Calculated properties

compound; symmetry; system; functional; result
tetragonal Ca1 Ga2 Pt2; I4/mmm; wavelength: 633, thickness: 10; PBEsol; "mean absorption of a small sphere in water from 400 to 700 nm 26.2 μm² per μm³; mean absorption of a small sphere in water from 700 to 1350 nm 4.1 μm² per μm³; mean ε2 of the transitions between bands from 800 to 2500 nm 33.5"
rhombohedral Cd3 Lu2 Sn3; R-3m; wavelength: 633, thickness: 10; r2SCAN; "mean absorption of a small sphere in water from 400 to 700 nm 13.0 μm² per μm³; mean absorption of a small sphere in water from 700 to 1350 nm 3.1 μm² per μm³; mean ε2 of the transitions between bands from 800 to 2500 nm 56.8"
tetragonal Ga4 In33 Rh5 Zn2; P4; wavelength: 633, thickness: 10; r2SCAN; "mean absorption of a small sphere in water from 400 to 700 nm 10.3 μm² per μm³; mean absorption of a small sphere in water from 700 to 1350 nm 2.7 μm² per μm³; mean ε2 of the transitions between bands from 800 to 2500 nm 76.7"
TiPtSi; Pnma; -; r2SCAN; mean absorption of a small sphere in water from 400 to 700 nm 13.6 μm² per μm³
tetragonal Ir4 Mg1; I4/m; wavelength: 633, thickness: 10; PBEsol; "mean absorption of a small sphere in water from 400 to 700 nm 7.2 μm² per μm³; mean absorption of a small sphere in water from 700 to 1350 nm 2.2 μm² per μm³; mean ε2 of the transitions between bands from 800 to 2500 nm 75.1"
orthorhombic Cu2 O5 Sr2; Pbam; -; r2SCAN; mean absorption of a small sphere in water from 400 to 700 nm 44.9 μm² per μm³
cubic Li2 Pt1 Sn1; F-43m; wavelength: 633, thickness: 10; PBEsol; "mean absorption of a small sphere in water from 400 to 700 nm 44.2 μm² per μm³; mean absorption of a small sphere in water from 700 to 1350 nm 1.9 μm² per μm³; mean ε2 of the transitions between bands from 800 to 2500 nm 16.3"
Sc2Sn7; I-4m2; wavelength: 633, thickness: 10; PBEsol; "mean absorption of a small sphere in water from 400 to 700 nm 12.1 μm² per μm³; mean absorption of a small sphere in water from 700 to 1350 nm 2.4 μm² per μm³; mean ε2 of the transitions between bands from 800 to 2500 nm 73.6"